Q: What does r²SCAN+U give for FrFe(CO3)2 in R-3?
A: The calculated energy band gap is 2.4 eV.

In experiments on ZnFe2O4 (Fd-3m), the band gap is 1.9 eV (spinel).
Q: What does HSE06 give for spinel ZnFe2O4 in Fd-3m?
A: The calculated energy band gap is 2.8 eV.

Q: What does HSE06 give for ordered Sc0.5Al0.5N in Pmc21?
A: The calculated energy band gap is 4.2 eV.

Task: estimate the HSE06 result for SrRh2O4 in Pnma.
Answer: calculated energy band gap 2.5 eV

Q: What does r2SCAN give for MgZrPd2Cu2Al2 in P-4m2?
A: The calculated energy band gap is 0.0 eV.

Task: estimate the r2SCAN result for Ta4GeC2Sb in P-6m2.
Answer: calculated energy band gap 0.0 eV

Task: estimate the HSE06 result for K3NiNp2O9 in P-3m1.
Answer: calculated energy band gap 1.2 eV

Q: What does HSE06 give for Ba3Hf2Se7 in Cmmm?
A: The calculated energy band gap is 0.9 eV.